Calculated properties

crystal, space group, theory, remark, elastic constant C11 [GPa], elastic constant C12 [GPa], elastic constant C13 [GPa], elastic constant C33 [GPa], elastic constant C44 [GPa]
La2OS2, P4/nmm, HSE06+D3(BJ), doubtful: the cell is unstable against strain in DFT, 144.7, 50.93, 45.35, 104.4, -23.07
MgTaAg6, P4/mmm, EAM (force field), -, 78.39, 85.23, 75.30, 93.75, 39.70